Simulation summary

## amorphous Fe76B16Y8
r2SCAN results
remark: a learned potential made the glass
dens.: 6.917 g/cm3
mean coordination number: 12.0
average bond length: 2.576 Å
formation energy per atom: 0.0479 eV/atom

## amorphous Si89P11 oxide
r2SCAN+rVV10 results
remark: a learned potential made the glass
dens.: 2.312 g/cm3
E: 68.3 GPa
mean cationic coordination number ⟨CN⟩: 4.01
average bond length: 1.612 Å
formation energy per atom: -2.88 eV/atom

## glassy Si₂₉.₈Zr₅.₄Y₃.₅O₃₂.₅N₂₈.₈
r2SCAN+rVV10 results
remark: a learned potential made the glass
dens.: 3.381 g/cm3
E: 144 GPa
mean cationic coordination number ⟨CN⟩: 4.49
average bond length: 1.870 Å
formation energy per atom: -2.17 eV/atom

## glassy Ge₂PSe₇
r2SCAN+rVV10 results
remark: a learned potential made the glass
dens.: 4.010 g/cm3
E: 14.8 GPa
mean coordination number: 2.51
average bond length: 2.358 Å
formation energy per atom: -0.112 eV/atom

## melt-quenched amorphous zirconium-copper-aluminum (65 at.% Zr, 21 at.% Cu and 14 at.% Al)
r2SCAN results
remark: a learned potential made the glass
dens.: 6.414 g/cm3
mean coordination number: 12.3
average bond length: 3.042 Å
formation energy per atom: -0.105 eV/atom

## glassy Hf-Zr-Y-O (cation ratio Hf:Zr:Y = 71:20:9)
r2SCAN+rVV10 results
remark: a learned potential made the glass
dens.: 8.219 g/cm3
E: 137 GPa
mean cationic coordination number ⟨CN⟩: 6.44
average bond length: 2.131 Å
formation energy per atom: -3.72 eV/atom

## amorphous Ca34Si28B22Al16 oxide
r2SCAN+rVV10 results
remark: a learned potential made the glass
dens.: 2.747 g/cm3
E: 72.8 GPa
mean cationic coordination number ⟨CN⟩: 4.68
average bond length: 1.982 Å
formation energy per atom: -3.09 eV/atom

## glassy Si₂₆.₄Al₁₅.₅O₂₂.₇N₃₅.₅
r2SCAN+rVV10 results
remark: a learned potential made the glass
dens.: 2.958 g/cm3
E: 192 GPa
mean cationic coordination number ⟨CN⟩: 4.06
average bond length: 1.761 Å
formation energy per atom: -1.84 eV/atom

## glassy La-Si-Al-O (cation ratio La:Si:Al = 50:26:24)
a learned potential results
dens.: 4.695 g/cm3
total atomic number density: 68.01 atoms/nm³
mean cationic coordination number: 5.613

## glassy Ta-Ti-La-Nb-O (cation ratio Ta:Ti:La:Nb = 50:24:15:11)
r2SCAN+rVV10 results
remark: a learned potential made the glass
dens.: 6.374 g/cm3
E: 90.7 GPa
mean cationic coordination number ⟨CN⟩: 5.88
average bond length: 2.052 Å
formation energy per atom: -3.18 eV/atom

## glassy Zn-W-In-O (cation ratio Zn:W:In = 75:14:11)
r2SCAN+rVV10 results
remark: a learned potential made the glass
dens.: 6.177 g/cm3
E: 83.8 GPa
mean cationic coordination number ⟨CN⟩: 4.55
average bond length: 1.993 Å
formation energy per atom: -1.75 eV/atom

## amorphous Pb50Bi15W10Te25 oxide
r2SCAN+rVV10 results
remark: a learned potential made the glass
dens.: 7.592 g/cm3
E: 34.6 GPa
mean cationic coordination number ⟨CN⟩: 4.72
average bond length: 2.268 Å
formation energy per atom: -1.43 eV/atom

## glassy B₁₈.₁Al₁₃.₉Si₁₀.₁O₃₇.₇N₂₀.₃
r2SCAN+rVV10 results
remark: a learned potential made the glass
dens.: 2.463 g/cm3
E: 106 GPa
mean cationic coordination number ⟨CN⟩: 3.63
average bond length: 1.637 Å
formation energy per atom: -2.15 eV/atom

## glassy Si-B-P-O (cation ratio Si:B:P = 51:39:10)
r2SCAN+rVV10 results
remark: a learned potential made the glass
dens.: 2.129 g/cm3
E: 44.5 GPa
mean cationic coordination number ⟨CN⟩: 3.65
average bond length: 1.528 Å
formation energy per atom: -2.73 eV/atom

## melt-quenched amorphous iron-boron (68 at.% Fe and 32 at.% B)
r2SCAN results
remark: a learned potential made the glass
dens.: 7.109 g/cm3
mean coordination number: 11.9
average bond length: 2.395 Å
formation energy per atom: -0.0266 eV/atom

## glassy Si₂₈.₂Al₁₂.₁O₂₉.₈N₂₉.₈
r2SCAN+rVV10 results
remark: a learned potential made the glass
dens.: 2.882 g/cm3
E: 171 GPa
mean cationic coordination number ⟨CN⟩: 4.04
average bond length: 1.736 Å
formation energy per atom: -2.02 eV/atom

## glassy germanium-tellurium-selenium (11 at.% Ge, 39 at.% Te and 50 at.% Se)
r2SCAN+rVV10 results
remark: a learned potential made the glass
dens.: 4.968 g/cm3
E: 16.9 GPa
mean coordination number: 2.36
average bond length: 2.556 Å
formation energy per atom: 0.000124 eV/atom

## amorphous Ge63Ti37 oxide
r2SCAN+rVV10 results
remark: a learned potential made the glass
dens.: 3.786 g/cm3
E: 60.2 GPa
mean cationic coordination number ⟨CN⟩: 4.40
average bond length: 1.796 Å
formation energy per atom: -2.28 eV/atom

## melt-quenched amorphous cobalt-titanium-tantalum-boron (63 at.% Co, 14 at.% Ti, 12 at.% Ta and 11 at.% B)
r2SCAN results
remark: a learned potential made the glass
dens.: 9.460 g/cm3
average bond length: 2.557 Å
formation energy per atom: -0.0819 eV/atom

## amorphous Ca70Ti20W10
r2SCAN results
remark: a learned potential made the glass
dens.: 2.646 g/cm3
mean coordination number: 12.1
average bond length: 3.621 Å
formation energy per atom: 0.254 eV/atom

## amorphous Si15Ge10Te40Se35
r2SCAN+rVV10 results
remark: a learned potential made the glass
dens.: 4.444 g/cm3
E: 15.0 GPa
mean coordination number: 2.54
average bond length: 2.487 Å
formation energy per atom: -0.142 eV/atom

## glassy (Zr₀.₅Ti₀.₃₃Si₀.₁₇)O₂
r2SCAN+rVV10 results
remark: a learned potential made the glass
dens.: 4.452 g/cm3
E: 115 GPa
mean cationic coordination number ⟨CN⟩: 5.78
average bond length: 2.016 Å
formation energy per atom: -3.41 eV/atom

## glassy arsenic-antimony-selenium (5 at.% As, 35 at.% Sb and 60 at.% Se)
r2SCAN+rVV10 results
remark: a learned potential made the glass
dens.: 5.103 g/cm3
E: 16.5 GPa
mean coordination number: 2.51
average bond length: 2.617 Å
formation energy per atom: -0.171 eV/atom

## amorphous W65Mo35
r2SCAN results
remark: a learned potential made the glass
dens.: 15.56 g/cm3
mean coordination number: 12.9
average bond length: 2.889 Å
formation energy per atom: 0.388 eV/atom

## glassy germanium-arsenic-selenium (40 at.% Ge, 25 at.% As and 35 at.% Se)
r2SCAN+rVV10 results
remark: a learned potential made the glass
dens.: 4.793 g/cm3
E: 32.9 GPa
mean coordination number: 3.07
average bond length: 2.462 Å
formation energy per atom: -0.0410 eV/atom

## glassy Ta-La-Hf-O (cation ratio Ta:La:Hf = 50:45:5)
r2SCAN+rVV10 results
remark: a learned potential made the glass
dens.: 7.373 g/cm3
E: 82.1 GPa
mean cationic coordination number ⟨CN⟩: 6.54
average bond length: 2.252 Å
formation energy per atom: -3.44 eV/atom

## amorphous La65Si22Al13 oxide
a learned potential results
dens.: 5.191 g/cm3
total atomic number density: 64.91 atoms/nm³
mean cationic coordination number: 6.001

## glassy germanium-antimony-tellurium (21 at.% Ge, 39 at.% Sb and 40 at.% Te)
r2SCAN+rVV10 results
remark: a learned potential made the glass
dens.: 5.790 g/cm3
E: 26.8 GPa
mean coordination number: 2.93
average bond length: 2.797 Å
formation energy per atom: 0.0706 eV/atom

## amorphous Si44.5Al40.5Y15 oxide
a learned potential results
dens.: 2.943 g/cm3
total atomic number density: 75.05 atoms/nm³
mean cationic coordination number: 4.508

## melt-quenched amorphous Ni₅Ta₂B₃
r2SCAN results
remark: a learned potential made the glass
dens.: 10.83 g/cm3
mean coordination number: 11.5
average bond length: 2.442 Å
formation energy per atom: -0.250 eV/atom

## amorphous Al78Y12B10 oxynitride with 50% N
r2SCAN+rVV10 results
remark: a learned potential made the glass
dens.: 3.307 g/cm3
E: 171 GPa
mean cationic coordination number ⟨CN⟩: 4.24
average bond length: 1.904 Å
formation energy per atom: -2.25 eV/atom

## glassy Zr-Hf-La-O (cation ratio Zr:Hf:La = 50:30:20)
r2SCAN+rVV10 results
remark: a learned potential made the glass
dens.: 6.841 g/cm3
E: 115 GPa
mean cationic coordination number ⟨CN⟩: 6.54
average bond length: 2.204 Å
formation energy per atom: -3.71 eV/atom